Calculations on perovskite CaTiO3 with 1 Zn for Ca in 8 formula units (stress-free, space group Pm, pseudocubic axes a ≤ b ≤ c) with r²SCAN+rVV10 (remark: not checked against measurements; the perovskite cell's tilts and polarity may come from its cation order) yield an average cation–anion–cation bond angle between linked octahedra of 152.0 ° and a largest departure of a unit-cell angle from 90° of 1.3 °.
Calculations on Na/Nb co-doped CaTiO3 perovskite (4 Na replacing Ca and 4 Nb replacing Ti per 8 f.u.) (SG P1, 1 SQS cell, unstressed, pc axes a ≤ b ≤ c) with DFT-LDA (remark: not checked against measurements; the perovskite cell's tilts and polarity may come from its cation order) yield an average cation–anion–cation bond angle between linked octahedra of 153.6 ° and a largest departure of a unit-cell angle from 90° of 1.2 °.